Calculated properties

Sr₂Au₄Ge₃As (space group P4̄m2), neutral germanium vacancy defect (Vac_Ge) (4-fold site), supercell of 30 atoms by HSE12s -> DOS within ~0.4 eV of EF 0.341 states/eV per atom
copper cobalt bromide (Cu₂CoBr₄) (space group I4̄2m) by HSE06 -> net magnetization 0.43 μB per atom
Cu₂ZnGeTe₄ (space group I4̄) by r2SCAN -> ΔEf -0.24 eV atom⁻¹
Hf₂SnSe₅Te (space group Cm), neutral interstitial tin (Snᵢ), supercell of 27 atoms by rVV10 -> DOS within ~0.4 eV of EF 0.275 states/eV per atom
hafnium niobium aluminum carbide (Hf₃NbAl₂C₂) (space group P3m1), neutral carbon on the aluminum site (C_Al) (next to 6 Al and 6 Hf), 32-atom supercell, referenced to the pure elements by rMS-RPBEl (remark: doubtful: it includes the strain energy of another functional's geometry) -> formation energy E_f 3.39 eV
Sr₃MgIn₂ intermetallic, slab model of the (110) surface, ca. 9 Å thick, outermost indium exchanged for cadmium by SOGGA -> vacuum work function 2.83 eV
mercury zinc sulfide (HgZn₂S₃) (space group R3m), aluminum substitutional on zinc (Al_Zn) (site 1 of 2), substitution level 1/8 by PBEsol -> ΔE_sub 0.39 eV
full-Heusler TiRu₂Ge (110) surface, 6.4 Å slab by r2SCAN+SOC -> vacuum work function 4.36 eV
InAl₄N₂P₃ (space group R3m) by SevenNet-l3i5 (machine-learned potential) -> Voigt–Reuss–Hill shear modulus 26.86 GPa, Young's modulus (Voigt–Reuss–Hill average) 73.13 GPa, elastic stiffness coefficient c11 123.9 GPa, elastic stiffness coefficient c12 86.79 GPa, elastic stiffness coefficient c13 49.88 GPa, elastic stiffness coefficient c33 170.3 GPa
ScIn2Ga2N5 (space group Cm) by LDA -> me* 0.20 m₀
TaCoCuAl intermetallic (space group F4̄3m), (110)-oriented surface, 4.2 Å slab by HISS+SOC -> calculated energy band gap 0.20 eV
tungsten niobium chromium carbide (WNbCr₂C₃) (space group Cm) by MACE-MPA-0 (machine-learned potential) -> V/N 10.4 Å^3/atom
yttrium lutetium scandium oxide (YLuSc₂O₆) (space group R3), neutral scandium vacancy defect (Vac_Sc) (site 2 of 2), supercell of 40 atoms by PBEsol -> total spin moment per cell 3 μB, largest local magnetic moment (spin contribution) 0.459 μB
MnPd2O6 (space group P-31m), neutral Pd vacancy, 27-atom cell by TASK -> total spin moment per cell 4.998 μB, largest local magnetic moment (spin contribution) 2.803 μB
CaIrIn2 (space group Cmcm) by r2SCAN -> DOS within ~0.2 eV of EF 0.451 states/eV per atom
perovskite GdCrO₃ (001) surface, 10.5 Å slab by r2SCAN (remark: not the ground state) -> E_vac − E_VBM 4.47 eV